Calculated properties

| crystal | space group | functional | result |
|---|---|---|---|
| PbPa2O7 | R-3m | r2SCAN | E_form -2.92 eV atom⁻¹ |
| triclinic Ta2MnS6 | P-1 | r2SCAN+rVV10 | 11 component of the elastic stiffness tensor in Voigt notation 138 GPa; 12 component of the elastic stiffness tensor in Voigt notation 13.5 GPa; 13 component of the elastic stiffness tensor in Voigt notation 20.9 GPa; 22 component of the elastic stiffness tensor in Voigt notation 35.8 GPa; 23 component of the elastic stiffness tensor in Voigt notation 30.7 GPa; 33 component of the elastic stiffness tensor in Voigt notation 57.0 GPa |